Task: estimate the PET-OMAD-S (machine-learned potential) result for HfGeCSi in P3m1.
Answer: lowest ω_opt(Γ) (< 0 if imaginary) 107.2 cm^-1

Task: estimate the PET-OMat-S (machine-learned potential) result for ordered KAgSe0.5Te0.5 in P4mm, no. 99 (+2% isotropic strain within the (001) plane) (remark: without LO-TO splitting).
Answer: maximum zone-center phonon frequency (no LO-TO splitting) 123 cm^-1